Task: estimate the DFT (r2SCAN) result for L10 AgPd (remark: doubtful: it includes the strain energy of another functional's geometry).
Answer: energy of mixing from Ag and Pd in the Fm-3m structure -65.26 meV/atom